Computed values

DFT-PBEsol run on Pt2SiGe (space group Pmc21) finished: density of states within about 0.4 eV of the Fermi level = 0.268 states/eV per atom
DFT-PBE run on ordered Sn₀.₂₅Si₀.₇₅C (space group P4̄3m), neutral point defect C_{Si}, pure-element reservoirs, 32-atom supercell finished: formation energy = 4.25 eV
DFT-PBEsol run on CrPbO₄(010) surface (space group Cmmm), slab thickness = 6.7 Å finished: surface energy = 0.47 J/m²
MACE-MPA-0 (machine-learned potential) run on orthorhombic MgGeN2 (space group Pna21), (100) surface, 13.7 Å film finished: surface energy = 1.72 J/m²
hybrid DFT (HSE06) run on CdHgSTe (space group R3m), (11-20) surface, 6.6 Å film finished: ionization energy = 5.87 eV
optB88-vdW run on AlRu₃(010) surface (space group Immm), slab thickness = 8.6 Å finished: work function = 5.01 eV
PET-OMat-S (machine-learned potential) run on NiRuSi₂ (space group P4/mmm) finished: volume = 12.0 Å³ per atom
DFT-PBE run on vacancy-ordered double perovskite PbCs₂Cl₆(110) surface (space group Fm3̄m), slab thickness = 3.8 Å finished: ionization energy = 7.11 eV
DFT-PBEsol run on W3Mo2N5 (space group P-6m2) finished: lattice constant a = 2.841 Å, lattice constant c = 14.31 Å
DFT (r2SCAN) run on AlGaZnO₄ (space group Imma), point defect In_{Zn}, site fraction 1/4 (remark: doubtful) finished: net spin moment of the cell = 0.208 μB, largest spin moment on one atom = 0.018 μB
DFT-PBE run on NbZrHfS₆ (space group Cm), two-dimensional (2D) nanosheet, 2-layer stack finished: work function = 5.43 eV
PET-OMat-S (machine-learned potential) run on TiSi2TaC4 (space group P3m1) finished: shear modulus (Hill average) = 74.08 GPa, Young's modulus (Hill average) = 195.9 GPa, elastic constant C11 = 324.4 GPa, elastic constant C12 = 105.0 GPa, elastic constant C13 = 110.0 GPa, elastic constant C33 = 360.2 GPa